{"formula": "dried amorphous SiO2, with strained, exposed Si and 1.4 free OH per nm²", "case": "surface O atom (bonded to H and Si; donating an H bond to O; 2.5 Å below the adsorbate-free surface's top heavy atom) beside reacted acetic acid (split into C2H3O2 (on Si) and H (on O)), coverage 0.69 per nm²", "xc": "r²SCAN ΔSCF on r²SCAN+rVV10 geometries", "remark": "its lab check passed, but had no case like this; one small patch, and a learned potential made the glass; the surface is metastable, as it has a lower form; other products may be lower", "O 1s XPS binding energy referred to the vacuum level of the surface before adsorption and calibrated to a single measured peak [eV]": 537.84, "XPS chemical shift of O 1s from the substrate component [eV]": -0.32, "initial-state contribution to the O 1s core-level shift relative to the substrate peak [eV]": -0.47, "final-state relaxation term in BE(O 1s) − BE(substrate O 1s) [eV]": 0.15}